{"formula": "monoclinic hafnium oxide", "sg": "P2₁/c, no. 14", "case": "(Ca_{Hf}–Sn_{Hf}) defect complex, charge -1, spin 1/2, about C1 symmetry, nucleus: O with 3 Hf at 2.05 to 2.13 Å, 4.93 Å from the atom with the most spin", "xc": "r2SCAN on HSE06 geometries", "remark": "this charge is never the stable one; the sign means little, as η is near 1", "C_Q(¹⁷O) [MHz]": -0.53}